Simulation summary

Formula & System & Method & Remark & Lower principal in-plane strain from the bulk's lattice (positive if tensile) [%] & Higher principal in-plane strain from the bulk's lattice (positive if tensile) [%] & Energy gained by relaxing the in-plane lattice [meV per cation] \\
\hline
freestanding (001)-oriented antipolar Pbca ZrO2 thin film with a thickness of 6 cation layers & indexed using lattice constants 10.1 × 5.3 × 5.1 Å, uncoated, variable-cell relaxation in plane, as-cut area basis & r2SCAN+rVV10 & not checked against measurements & -0.49 & -0.18 & 0.9 \\
freestanding HfO2 membrane with (010) faces and 6 cation layers, derived from the monoclinic P21/c polymorph & relaxed in-plane lattice parameters, as-cut surface areas, clean surfaces & r2SCAN+rVV10 & not checked against measurements & -2.09 & 0.21 & 14.5 \\
a free-standing (001) film of 6 cation layers cut from monoclinic (P21/c) Hf0.5Zr0.5O2 & Hf and Zr in alternate planes, in-plane lattice relaxed, with areas as cut, bare & r2SCAN+rVV10 & not checked against measurements; the film left that phase as it relaxed, and what it became depends on the search & -7.54 & 6.17 & 135.6 \\